Computed values

r2SCAN on HSE06 geometries run on theta-aluminum(III) oxide, N(O)-Vac(Al) pair, charge -3, spin 1/2, on the Al site with 4 O at a mean 1.77 Å and the O site with 3 Al at a mean 1.83 Å, about Cs symmetry, nucleus: O with 4 Al at 1.78 to 2.06 Å, 2.56 Å from the atom with the most spin (remark: in a test radical the isotropic part was over 25% off the all-electron value) finished: ¹⁷O A_iso = -13.6 MHz, uniaxial hyperfine constant b of the oxygen-17 nucleus (A∥ = a + 2b) = -3.63 MHz
DD-PBE0 on HSE06 geometries run on m-hafnium(IV) oxide, Al(Hf)-W(Hf) pair, charge 0, spin 1/2, about C1 symmetry, nucleus: O with 1 W at 1.93 Å and 2 Hf at 2.16 Å, 1.93 Å from the atom with the most spin finished: ¹⁷O A_iso = 3.12 MHz, uniaxial hyperfine constant b of the oxygen-17 nucleus (A∥ = a + 2b) = -5.73 MHz, ∫(ρ↑ − ρ↓) dV over the atom's Voronoi cell = 0.033 electrons
r2SCAN on HSE06 geometries run on baddeleyite (zirconium(IV) oxide), F(O)-Ti(Zr) pair, charge 0, spin 1/2, on the O site with 3 Zr at a mean 2.09 Å, about C1 symmetry, nucleus: O with 1 Ti at 2.03 Å and 2 Zr at 2.05 to 2.11 Å, 2.03 Å from the atom with the most spin (remark: in a test radical the isotropic part was over 25% off the all-electron value) finished: ¹⁷O A_iso = 2.16 MHz, uniaxial hyperfine constant b of the oxygen-17 nucleus (A∥ = a + 2b) = -1.83 MHz